{"formula": "NaHI₂", "sg": "I4/mcm, #140", "xc": "GGA-PBEsol", "remark": "doubtful: the cell is unstable against strain in DFT", "C11 [GPa]": 12.76, "C12 [GPa]": 35.06, "C13 [GPa]": 5.68, "C33 [GPa]": 20.40, "C44 [GPa]": 1.76}
{"formula": "ScFe", "sg": "Pm3̄m, #221", "xc": "r²SCAN", "V/N [Å3/atom]": 17.0}
{"formula": "Ba₃P₆N₈O₆", "sg": "P3̄, #147", "xc": "SCAN", "remark": "doubtful: it includes the strain energy of another functional's geometry", "E_f [eV atom⁻¹]": -1.89}
{"formula": "YCuNiP₂", "sg": "I4̄m2, #119", "xc": "BLYP", "V/N [Å3/atom]": 16.0}
{"formula": "YSc₂In₃S₆", "sg": "C2/m, #12", "xc": "vdW-DF-cx", "V/N [Å3/atom]": 23.0}
{"formula": "In₂B₅P₃As₄", "sg": "R3m, #160", "xc": "GGA-PBEsol", "V/N [Å3/atom]": 15.9}
{"formula": "NbNi₂", "sg": "Cmcm, #63", "xc": "r²SCAN", "V/N [Å3/atom]": 13.0}
{"formula": "ordered PbHf₀.₅Ti₀.₅O₃", "sg": "R3, #146", "xc": "LAK", "average electron effective mass [mₑ]": 0.93}